Simulation summary

Calculations on CrI2·2H2O in C2/m with r²SCAN+U+rVV10 yield a principal component of the electric field gradient at the chromium site of 3.75 ×10²¹ V/m², a chromium electric field gradient (EFG) asymmetry parameter of 0.71, an absolute value of the nuclear quadrupole coupling constant of chromium of 13.6 MHz, a highest ν$_{NQR}$(Cr) of 7.36 MHz, a principal component of the electric field gradient at the oxygen site of -16.5 ×10²¹ V/m² and an oxygen electric field gradient (EFG) asymmetry parameter of 0.54.
Calculations on La2MgIn5 in I4/mmm with r2SCAN meta-GGA yield a σ$_{abs}$/V for a small spherical nanoparticle in water at λ = 400–700 nm of 19 μm²/μm³ and a σ$_{abs}$/V for a small spherical nanoparticle in water at λ = 700–1350 nm of 2.8 μm²/μm³.
Calculations on Cs$_{3}$K$_{2}$O$_{6}$U in C2/m with r2SCAN meta-GGA yield a formation enthalpy of -2.17 eV per atom.
With r2SCAN meta-GGA, we obtain for K$_{3}$O$_{14}$V$_{5}$ in P31m a shear modulus of 20.9 GPa, a Young's modulus of 54.1 GPa, a Poisson's coefficient ν of 0.29, a ρ of 3.02 g/cm³, a B of 26.8 GPa and an A^U of 3.1.
With r2SCAN meta-GGA, we obtain for Hf3TiAl8 in R3m a N(E$_{F}$) of 0.23 per eV per atom.
With r2SCAN meta-GGA, we obtain for SrRh(BO3)2 in R-3 a Sr 4d projected DOS at the Fermi level (states/eV per Sr atom) of 0.039, a Rh 4d projected DOS at the Fermi level (states/eV per Rh atom) of 1.80, a B 2p projected DOS at the Fermi level (states/eV per B atom) of 0.035 and an O 2p projected DOS at the Fermi level (states/eV per O atom) of 0.22.
Calculations on AlCuLa$_{3}$ in C2/m with r2SCAN meta-GGA yield a reflectivity (450 nm) of 60 %, a reflectivity (550 nm) of 62 %, a reflectivity (633 nm) of 61 % and a reflectivity (650 nm) of 62 %.
Calculations on BaLaNiRuO6 in I-4 with r²SCAN+U shifted to the HSE06 gap yield a refractive index n (λ → ∞) of 2.42, an ε$_{inf}$ of 5.84, a refractive index at a wavelength of 589 nm of 2.59, a Δn(λ → ∞) of 0.039, a Δn at 589 nm of 0.037 and a direct absorption edge (α = 1 μm⁻¹) of 2.66 eV.
Calculations on the 99Ru Mössbauer spectrum of Cs2RuTe3O12 in R-3m with r2SCAN meta-GGA yield an isomeric shift of ruthenium referred to Ru metal of -0.23 mm/s, a Mössbauer quadrupole coupling of ruthenium of -1.19 mm/s, a principal component of the electric field gradient at the ruthenium site of -15.4 ×10²¹ V/m² and a ruthenium electric field gradient (EFG) asymmetry parameter of 0.00.
Calculations on Ir$_{3}$Rh in I4/mmm with r2SCAN meta-GGA yield a real permittivity ε′ at 633 nm of -26 and an imaginary relative permittivity (2nk) at 633 nm of 37.
With r2SCAN meta-GGA, we obtain for Au8GeSb2 in C2/m an absolute value of the nuclear quadrupole coupling constant of antimony of 44.4 MHz and a highest ν$_{NQR}$(Sb) of 12.4 MHz.
With r²SCAN+U+rVV10, we obtain for Cl$_{6}$MnZn$_{2}$ in C2/c an absolute value of the nuclear quadrupole coupling constant of manganese of 9.95 MHz and a highest ν$_{NQR}$(Mn) of 2.78 MHz.
Calculations on Au$_{2}$Pd$_{4}$Ti$_{3}$ in P-1 with r2SCAN meta-GGA yield an average partial charge on titanium by Bader partitioning of 1.52 e, an average partial charge on palladium by Bader partitioning of -0.70 e and an average partial charge on gold by Bader partitioning of -0.88 e.
With r2SCAN meta-GGA, we obtain for Al$_{2}$GaLaZn in I-4m2 a principal component of the electric field gradient at the lanthanum site of 3.79 ×10²¹ V/m², a lanthanum electric field gradient (EFG) asymmetry parameter of 0.00, an absolute value of the nuclear quadrupole coupling constant of lanthanum of 18.9 MHz, a highest ν$_{NQR}$(La) of 4.05 MHz, a principal component of the electric field gradient at the zinc site of -5.03 ×10²¹ V/m² and a zinc electric field gradient (EFG) asymmetry parameter of 0.00.
Calculations on L-LiO$_{8}$Ta$_{3}$ with r2SCAN meta-GGA yield an elastic constant C$_{46}$ of -3.0 GPa.
Calculations on Al$_{3}$C$_{4}$Y$_{5}$ in P4/mbm with r2SCAN meta-GGA yield an Y 4d projected DOS at the Fermi level (states/eV per Y atom) of 0.55, an Al 3p projected DOS at the Fermi level (states/eV per Al atom) of 0.24 and a C 2p projected DOS at the Fermi level (states/eV per C atom) of 0.12.
In experiments on Al4Ba2F20Na2Sr (bøgvadite), the refractive index is 1.436 (single crystal, at 589 nm, middle principal value). Calculations on bøgvadite (Al$_{4}$Ba$_{2}$F$_{20}$Na$_{2}$Sr) with r²SCAN shifted to the HSE06 gap yield a refractive index n (λ → ∞) of 1.42, an ε$_{inf}$ of 2.03, a refractive index at a wavelength of 589 nm of 1.43, a Δn(λ → ∞) of 0.005, a Δn at 589 nm of 0.006 and an Abbe coefficient of 120.
Calculations on B$_{8}$Fe$_{6}$Nb$_{7}$ in P6/m with r2SCAN meta-GGA (remark: metallic, and in good metals electrons carry most of the heat) yield a bulk-to-shear modulus ratio of 1.34, a compressional wave velocity of 7.74 km/s, a v$_{t}$ of 4.74 km/s, an average speed of sound of 5.23 km/s, a θ$_{Debye}$ of 703 K and a minimal lattice thermal conductivity (k$_{min}$) of 1.9 W/(m·K).
Calculations on CoCrIrW in Pmmm with r2SCAN meta-GGA yield a L* value of 84, a colour parameter a* of -1, a colour coordinate b* of 1 and a chroma (C*$_{ab}$) of 1.
With r2SCAN meta-GGA, we obtain for Cu$_{2}$LiP$_{2}$ in I4/mmm an average imaginary part of the interband relative permittivity (800–2500 nm) of 4.2.
With r2SCAN meta-GGA, we obtain for Rb4PbNp3O12 in Im-3m a formation energy relative to the convex hull of 0.0 meV per atom, a cohesive energy (E$_{coh}$) of 5.31 eV per atom, a ρ of 7.26 g/cm³ and a formation energy per atom including spin-orbit coupling of -2.680 eV per atom.
With r2SCAN meta-GGA, we obtain for MoRhTiZr in P4mm a L* value of 81, a colour parameter a* of -2, a colour coordinate b* of 6 and a chroma (C*$_{ab}$) of 6.
With r2SCAN meta-GGA, we obtain for Ag$_{2}$RhZr in I4/mmm a N(E$_{F}$) of 0.26 per eV per atom.
With r²SCAN+U, we obtain for Na$_{6}$Co(SO$_{4}$)$_{4}$·4H$_{2}$O in P-1 an average partial charge on sodium by Bader partitioning of 0.90 e, an average partial charge on cobalt by Bader partitioning of 1.47 e, an average partial charge on hydrogen by Bader partitioning of 0.64 e, an average partial charge on sulfur by Bader partitioning of 4.07 e and an average partial charge on oxygen by Bader partitioning of -1.41 e.